a shorted capacitor of polar (Pca21) Hf0.5Zr0.5O2 (001) between Ti-ended TiN(111) electrodes, 8 cation planes thick, ordered alloy, rock-salt TiN strained to fit the film, abrupt single-domain model, polarization counted from cubic fluorite, with 1 O added for each outermost cation at its top interface
functional: LDA on r2SCAN+rVV10 geometries
remark: not checked against measurements; a band edge is near the Fermi level in r2SCAN+rVV10, so carriers may spill into the film; electrons in the film probably pin an interface's barrier; such voltages were far off in lab checks, mostly with the wrong sign
built-in voltage (top electron barrier minus bottom, at zero displacement field): 0.37 V

amorphous SiO2 with 4.1 OH per nm², Sn atom (in Br2Sn; bonded to 2 Br, and to 2 O of the surface) of the adsorbed product of the step O-H* + O-SnBr3* → (O)2SnBr2* + HBr (earlier: SnBr4 binds at O-H and loses Br as HBr), coverage 0.69 per nm²
functional: HSE06 ΔSCF on r2SCAN+rVV10 geometries
remark: not checked against measurements; one small patch, and a learned potential made the glass; the surface is metastable, as it has a lower form; the product may have lower forms
core-level Sn 3d5/2 binding-energy shift (relative to Sn bonded to 4 Br in gaseous SnBr4): -0.16 eV

hydroxylated anatase TiO2(001), with 4.7 terminal OH per nm², N atom (in C11H24N3Zr; bonded to 2 C and Zr; N-C 1.44 to 1.45 Å, N-Zr 2.11 Å) of reacted ZrCp(NMe2)3 (turned into C11H24N3Zr (with H from the slab, on O)), coverage 0.78 per nm²
functional: PBEsol ΔSCF on r2SCAN+rVV10 geometries
remark: its lab check passed, but had no case like this; the real surface's full reconstruction is left out; other products may be lower
core-level N 1s binding energy (from the vacuum level of the adsorbate-free surface, calibrated to one measured line): 402.62 eV

the aqueous cleavage of the Si-N bond of Si(OH)F2-NHSiH3 (a cluster model of silicon nitride) by HF2⁻ with NH4⁺, 3 further explicit waters, etchant at 1 mol/L, its parts already together, associative path
functional: PBE0-D3(BJ)/SMD//B3LYP-D4
remark: this method missed its lab check; the change with temperature is unreliable; ωB97M-V's Si-N barriers are far below those from measured etch rates
log10 of the Eyring rate per bond in s⁻¹ (80 °C, 1 mol/L of preassociated etchant): 6.3